{"compound": "Al(N(CH3)2)Cl2 adsorbed on Al-terminated NiAl(100)", "method": "rev-vdW-DF2", "remark": "this method missed its lab check", "E_ads (negative if bound) [eV]": -3.08, "formation energy E_f with respect to solid aluminum and gaseous CH4, NH3, HCl and H2 [eV]": -3.62}
{"compound": "SiH3N(CH3)2 adsorbed on Si-terminated tetragonal WSi2(112) precovered with 4.0 N(CH3)2 per nm²", "system": "1.24 nm² cell", "method": "RPBE//rev-vdW-DF2", "remark": "the same calculation in rev-vdW-DF2 missed its lab check on clean surfaces", "E_ads (negative if bound) [eV]": 0.26}
{"compound": "CH3CH(CH3)OH(ads) on N(CH3)2-precovered Mo(110) with a N(CH3)2 areal density of 4.5 × 10^14 cm⁻²", "system": "A = 1.12 nm²", "method": "rev-vdW-DF2", "remark": "this method missed its lab check on clean surfaces", "E_ads (negative if bound) [eV]": -0.33}
{"compound": "F(ads) on Ru(0001) predosed with F to 11.8 atoms per nm²", "system": "A = 1.02 nm²", "method": "r2SCAN+rVV10//rev-vdW-DF2", "remark": "the same calculation in rev-vdW-DF2 missed its lab check on clean surfaces", "E_ads (negative if bound) [eV]": -3.05, "change in adsorbate binding energy from the clean surface (positive = weakened, negative = strengthened) [eV]": 1.17}
{"compound": "iPrOH adsorbed on Si(111), with one Cl on each top Si atom", "system": "coverage 0.87 × 10¹⁴ cm⁻², molecular state", "method": "ωB97M-V//r2SCAN+rVV10", "remark": "not checked against measurements", "adsorption energy E_ads (negative = exothermic) [eV]": -0.29}
{"compound": "cyclo[CH2CH2CH2CHCH] adsorbed on Mo/N-terminated β-Mo2N(001)", "method": "rev-vdW-DF2", "remark": "this method missed its lab check", "E_ads (negative if bound) [eV]": -1.66, "ΔEf [CH4(g)/H2(g) reference] [eV]": 3.15}
{"compound": "NH2 on clean anatase TiO2(001)", "system": "coverage 0.78 × 10¹⁴ cm⁻², molecular state", "method": "HSE06-D3//r2SCAN+rVV10", "remark": "not checked against measurements; the real surface's reconstruction is left out; the surface is metastable, as it has a lower form; a bond of the surface opens", "adsorption energy E_ads (negative = exothermic) [eV]": -1.69}
{"compound": "adsorption structure of Si2Cl6 on bare, non-hydroxylated β-Si3N4(0001)", "system": "coverage 0.67 × 10¹⁴ cm⁻², molecular state", "method": "RPBE-D3//r2SCAN+rVV10", "remark": "not checked against measurements; partly dissociated, with a bond stretched by over 18%; the surface is metastable, as it has a lower form; at best metastable, as a reacted form is lower in r2SCAN+rVV10", "adsorption energy E_ads (negative = exothermic) [eV]": -2.94}
{"compound": "SF6 adsorbed on fluorinated wurtzite ZnO(10-10), with 11.9 F per nm²", "system": "coverage 0.75 per nm², intact", "method": "rev-vdW-DF2//r2SCAN+rVV10", "remark": "not checked against measurements; the surface is metastable, as it has a lower form", "adsorption energy E_ads (negative = exothermic) [eV]": -0.20}
{"compound": "atomic I adsorbed on Si-terminated MnP-type RhSi(011) (axes b < a < c) precovered with 20.2 Rh per nm²", "system": "1.58 nm² cell", "method": "rev-vdW-DF2", "remark": "this method missed its lab check on clean surfaces", "E_ads (negative if bound) [eV]": -3.65, "change in adsorbate binding energy from the clean surface (positive = weakened, negative = strengthened) [eV]": -1.08}
{"compound": "N2(ads) on CH2CHCH2-precovered Ir(111) with a CH2CHCH2 areal density of 2.9 × 10^14 cm⁻²", "system": "A = 1.03 nm²", "method": "optB88-vdW//rev-vdW-DF2", "remark": "the same calculation in rev-vdW-DF2 missed its lab check on clean surfaces", "E_ads (negative if bound) [eV]": -0.49, "change in adsorbate binding energy from the clean surface (positive = weakened, negative = strengthened) [eV]": 0.11}
{"compound": "Al(Me-amd)I2 adsorbed on Al/Cu-terminated η2-CuAl(001) (axes b < c < a)", "system": "Me-amd: N,N'-dimethylacetamidinate", "method": "RPBE//rev-vdW-DF2", "remark": "the same calculation in rev-vdW-DF2 missed its lab check", "E_ads (negative if bound) [eV]": -0.66, "formation energy E_f with respect to solid aluminum and gaseous CH4, NH3, HI and H2 [eV]": 1.56}
{"compound": "Si2H6 adsorbed on Si-terminated PtSi(011) (axes b < a < c) precovered with 4.4 PF3 per nm²", "system": "1.58 nm² cell", "method": "rev-vdW-DF2", "remark": "this method missed its lab check on clean surfaces; the layer rearranges into a lower form than its reference; the search may have missed a lower arrangement of the layer", "E_ads (negative if bound) [eV]": -0.23, "change in adsorbate binding energy from the clean surface (positive = weakened, negative = strengthened) [eV]": 0.11}
{"compound": "SiH3CH3 adsorbed on Si-terminated TaSi2(10-12) precovered with 11.8 Si per nm²", "system": "1.53 nm² cell", "method": "rev-vdW-DF2", "remark": "this method missed its lab check on clean surfaces", "E_ads (negative if bound) [eV]": -0.41}
{"compound": "NH3 adsorbed on Rh(211) precovered with 1.7 (MeCp) per nm²", "system": "1.78 nm² cell", "method": "rev-vdW-DF2", "remark": "this method missed its lab check on clean surfaces; the layer has a lower arrangement that the search missed", "E_ads (negative if bound) [eV]": -0.97}
{"compound": "Si2H6 on Si-terminated Mo3Si(110) with 7.4 Br atoms per nm² preadsorbed", "system": "A = 1.35 nm²", "method": "RPBE//rev-vdW-DF2", "remark": "the same calculation in rev-vdW-DF2 missed its lab check on clean surfaces", "E_ads (negative if bound) [eV]": 0.18}
{"compound": "pyridine adsorbed on InP(100)-(2×2), ending in P dimers with one H each", "system": "coverage 0.72 × 10¹⁴ cm⁻², molecular state", "method": "r2SCAN+rVV10", "remark": "not checked against measurements", "adsorption energy E_ads (negative = exothermic) [eV]": -0.72}
{"compound": "Co(CO)4 on Al/Co-terminated CoAl(110) with 14.3 preadsorbed Al atoms/nm²", "system": "A = 0.91 nm²", "method": "RPBE//rev-vdW-DF2", "remark": "the same calculation in rev-vdW-DF2 missed its lab check on clean surfaces", "E_ads (negative if bound) [eV]": -1.84}
{"compound": "CH3 adsorbed on Co/Si-terminated CoSi(100) precovered with 0.6 iPr-dad per nm²", "system": "1.56 nm² cell, iPr-dad: 1,4-diisopropyl-1,4-diazabutadiene", "method": "r2SCAN+rVV10//rev-vdW-DF2", "remark": "the same calculation in rev-vdW-DF2 missed its lab check on clean surfaces; the energy of spin polarization is rev-vdW-DF2's; the slab's lower magnetic state isn't used", "E_ads (negative if bound) [eV]": -2.28}
{"compound": "Ru(acac)3 adsorbed on Al-terminated RuAl(100) precovered with 22.3 Ru per nm²", "system": "1.61 nm² cell, acac: acetylacetonate", "method": "r2SCAN+rVV10//rev-vdW-DF2", "remark": "the same calculation in rev-vdW-DF2 missed its lab check on clean surfaces; the search may have missed a lower arrangement of the layer", "E_ads (negative if bound) [eV]": -7.58}
{"compound": "ZrF3 on ZrSi2(021) (axes c < a < b), Si termination", "method": "rev-vdW-DF2", "remark": "this method missed its lab check", "E_ads (negative if bound) [eV]": -3.04, "formation energy referenced to solid Zr and gas-phase HF and H2 [eV]": -6.29}
{"compound": "SiMe3(NMe2) adsorbed on GaN(0001), with H on three in four of the top Ga atoms", "system": "coverage 0.95 × 10¹⁴ cm⁻², molecular state", "method": "rev-vdW-DF2//r2SCAN+rVV10", "remark": "not checked against measurements; the slab has an unscreened polarization field", "adsorption energy E_ads (negative = exothermic) [eV]": -0.88}
{"compound": "GeH4 adsorbed on a bare GaAs(110) slab", "system": "coverage 0.74 × 10¹⁴ cm⁻², molecular state", "method": "RPBE-D3//r2SCAN+rVV10", "remark": "the same calculation in r2SCAN+rVV10 missed its lab check", "adsorption energy E_ads (negative = exothermic) [eV]": -0.28}
{"compound": "SiH3I/CoSi2(110) with mixed Co/Si termination", "method": "optB88-vdW//rev-vdW-DF2", "remark": "the same calculation in rev-vdW-DF2 missed its lab check", "E_ads (negative if bound) [eV]": -1.35, "energy of formation from SiH4(g), HI(g) and H2(g) [eV]": -2.02}